Computed values

crystal; symmetry; case; functional; remark; result
nitrogen vacancy near the interface of (0001)-oriented Al0.25Ga0.75N with Al2O3; -; Ga-face Al0.25Ga0.75N(0001)/Al2O3, interface no. 1, 1.5 Å on the Al0.25Ga0.75N side; HSE06; "one site in one model; a metastable level; the defect moves or rebonds away from this site; includes a wider rearrangement of the stack; a lower state of another sort isn't counted; an unsure charge correction; this method missed its lab check"; transition level above valence band of Al0.25Ga0.75N (+3/+2) 2.21 eV
bare NiAl(110) surface; -; ordered monolayer of the carboxylic acid C7H5F9O2 (R-COOH → RCOO* + ½ H2, R = 1H,1H,2H,2H-perfluorohexyl), molecular coverage 2.47 nm⁻², 2 per periodic cell; rev-vdW-DF2; "this kind of calculation missed its lab check; such changes were mostly too negative"; change in work function on coating -0.93 eV
MoO2Br2* dissociation to MoO2Br* + Br* on CH3/Mo(321) with 7.2 CH3 species/nm²; -; slab cell with a surface area of 1.11 nm²; rev-vdW-DF2; "this method missed its lab check on clean surfaces' barriers; the layer rearranges into a higher form than its reference, and a lower one may exist; the search may have missed a lower arrangement of the layer; further bonds break past the saddle"; "activation barrier from the adsorbed reactant 0.71 eV; energy of the transition state relative to the gas-phase reactant -2.93 eV"
2H-phase WSe2 (P63/mmc) with 2.08% Sb-for-Se substitution (dopant concentration 6.7×10²⁰ cm⁻³); -; layered crystal in bulk form, neutral dopant superlattice, r2SCAN+rVV10 cell parameters of the undoped host, SOC excluded; LAK on r²SCAN+rVV10 geometries; not checked against measurements; "shift of the valence band edge on doping (aligned at the host's cores) 0.070 eV; spectral weight kept by the valence band edge 96 %; share of the valence band edge on Sb 3.2 %; shift of the conduction band edge on doping (aligned at the host's cores) 0.020 eV; spectral weight kept by the conduction band edge 98 %; share of the conduction band edge on Sb 0.5 %"
H-covered 3C-SiC(001)-2×1; -; "reaction NH3(g) + H* → NH2* + H2(g) (exchange with a surface group; the two bonds swap partners) at a surface Si atom, 1.52 nm² cell"; r²SCAN+rVV10; -; length of the new N-Si bond in the product 1.71 Å
unpassivated Si(111)-2×2 surface with silicon adatoms; -; "reaction GeH3Cl(g) → GeH3* + Cl* (dissociative adsorption; GeH3 goes to the Si rest atom and Cl to the Si adatom) at an adatom and the nearest rest atom (bare Si and bare Si), in-plane supercell area 1.54 nm²"; r²SCAN+rVV10; this method missed its lab check on barriers; "activation barrier (from the adsorbed state) 0.42 eV; transition-state energy (relative to the separated reactants) 0.09 eV; reverse barrier 2.60 eV; overall barrier (largest rise from any state to a later one) 0.42 eV"
amorphous In-Ga-Zn oxide (In:Ga:Zn = 10:1:1); -; "In atom (bonded to 4 O; to 5 O without the defect; 3.29 Å from the defect) at interstitial H (charge -1; as a hydroxyl; nearest metals In at 2.4 Å, In at 2.5 Å, In at 2.7 Å, In at 2.9 Å and Ga at 3.2 Å)"; LAK on r²SCAN geometries; "such values missed their lab check, which had only other elements; a learned potential made the glass; it may ionize in a larger cell; metals trap two of the electrons, and in HSE06 such forms are almost never as stable as charge +1; includes a lasting rearrangement of the glass"; quadrupole coupling C_Q of ¹¹⁵In -230 MHz
substitutional F at the O site in a-InGaZnO with In:Ga:Zn = 1:3:2; -; site: O, original bonds: O–Ga 1.82 Å, O–Ga 1.83 Å, O–Zn 1.99 Å; r²SCAN; "a learned potential made the glass; not checked against measurements; one site in one model"; Fermi level, counted upwards from the conduction band minimum, at which the ion takes two electrons and parts into a neutral O vacancy and a distant ion (charge +1) 0.16 eV
H atom transfer from adsorbed CH3CH2CH to the Si-terminated Mo5Si3(110) surface, leaving CH3CH2C*; -; -; harmonic transition-state theory on RPBE//rev-vdW-DF2; -; "log10 of the forward rate constant in s⁻¹ (200 °C) 7.4; log10 of the forward rate constant in s⁻¹ (300 °C) 8.4; log10 of the forward rate constant in s⁻¹ (400 °C) 9.1; log10 of the backward rate constant in s⁻¹ (300 °C, per site at unit coverages) 6.4"
amorphous In-Zn oxide (In:Zn = 1:3); -; O atom (bonded to 1 In and 2 Zn at 1.95 to 2.12 Å), defect-free, quenched sample 7; r²SCAN with semicore states; "such values missed their lab check; a learned potential made the glass; the sign means little, as η is near 1"; quadrupole coupling C_Q of ¹⁷O -2.27 MHz
hydroxylated monoclinic HfO2(-111) surface (terminal OH 2.3 nm⁻², bridging OH 2.3 nm⁻²) after OH-to-Cl substitution of 3.1 nm⁻²; -; recoil ejection of Hf from the surface, Hf kicked along the outward surface normal, bonded by 5 Hf-O and 2 Hf-Cl bonds, 1.83 Å beneath the topmost atom, 1.31 nm² supercell, T = 0 K; PBEsol on r²SCAN geometries; not checked against measurements; frozen-atom removal energy (to take neutral Hf far away with every atom frozen) 24.43 eV
ClF3 adsorbed on bare Ni(111); -; coverage 1.20 per nm², reacted: split into Cl (on Ni) and 3 × F (on Ni), 3 Cl-F bonds opened; vdW-DF2; -; shortest bond from adsorbate Cl to surface Ni 2.37 Å
In-Ga-Zn oxide (amorphous, 2:1:3 metal atomic ratio); -; "Zn atom (bonded to 4 O; 3.16 Å from the defect) at an O vacancy (charge +2; the missing O was bonded to 2 In and 1 Zn; nearest metals Zn at 2.4 Å, Zn at 2.6 Å, In at 2.7 Å, In at 3.0 Å and In at 3.1 Å)"; HSE06 on r²SCAN geometries; "such values missed their lab check; a learned potential made the glass"; quadrupole coupling C_Q of ⁶⁷Zn 19.7 MHz
ordered Hf0.5Zr0.5O2; Cmmm, no. 65; Pd_i center; r²SCAN; -; "Bader charge of the Pd atom (defect charge +4) 1.38 e; Bader charge of the Pd atom (defect charge +3) 1.12 e; Bader charge of the Pd atom (defect charge +2) 0.78 e; Bader charge of the Pd atom (defect charge +1) 0.43 e; Bader charge of the Pd atom (defect charge 0) 0.05 e; Bader charge of the Pd atom (defect charge -2) -0.65 e"
amorphous In-Ga oxide (In:Ga = 3:1); -; O atom (bonded to 2 In and 2 Ga at 1.89 to 2.27 Å), defect-free, quenched sample 7; LAK on r²SCAN geometries; "such values missed their lab check; a learned potential made the glass"; quadrupole coupling C_Q of ¹⁷O -2.24 MHz
CH3C* → CH3* + C* on Al-terminated Ni2Al3(10-11); -; -; harmonic transition-state theory on optB88-vdW//rev-vdW-DF2; the same calculation in rev-vdW-DF2 missed its lab check on barriers; "log10 of the forward rate constant in s⁻¹ (200 °C) -4.2; log10 of the forward rate constant in s⁻¹ (300 °C) -1.2; log10 of the forward rate constant in s⁻¹ (400 °C) 0.9; log10 of the backward rate constant in s⁻¹ (300 °C, per site at unit coverages) -2.9"